Calculated properties

Tl3SbS4 (#2) by r2SCAN+rVV10 shifted to the HSE06 gap => refractive index at 589 nm (at 37° from c) 3.03, refractive index at 589 nm (at 20° from b) 3.09, refractive index at 589 nm (at 54° from c) 3.18
FeMnTe4 (#10) by r2SCAN+rVV10 => volume 25 Å³/atom
K2Cu3PdF12 (C2) by DFT (r2SCAN) => calculated least direct gap 1.31 eV
CuGeAs2 (#122) by DFT (r2SCAN) => mean Bader charge (Cu) 0.22 e, mean Bader charge (Ge) 0.45 e, mean Bader charge (As) -0.34 e
C10H15NO2 (#2) by r2SCAN+rVV10 => hole mass (at 25° from [1−10]) 3.8 m_e, hole mass (at 12° from [110]) 6.7 m_e, hole mass (normal to the ab plane) 40 m_e
ScTi3S6 (P-1) by DFT (r2SCAN) => elastic constant (C45) 0.4 GPa, elastic constant (C46) -1.5 GPa, elastic constant (C56) -0.8 GPa
Sn4In2NiY2 (#65) by DFT (r2SCAN) => states at the Fermi level per eV per atom of its element (Y 4d) 0.61, states at the Fermi level per eV per atom of its element (Ni 3d) 0.37, states at the Fermi level per eV per atom of its element (In 5s) 0.051, states at the Fermi level per eV per atom of its element (In 5p) 0.35, states at the Fermi level per eV per atom of its element (Sn 5s) 0.026, states at the Fermi level per eV per atom of its element (Sn 5p) 0.28
La4PSeS2 (P2/m) by r2SCAN+rVV10 => unscreened plasma energy of free electrons 4.15 eV, least unscreened plasma energy over polarisations 3.68 eV, lowest plasmon 1.91 eV, width of clear window above plasmon 0.00 eV, sunlight absorbed by an opaque piece 48 %, daylight through a 10 nm film 81 %